Computed values

PBE+D3 predicts that D022 VAl3 has a spin moment of V of 0.00 μB.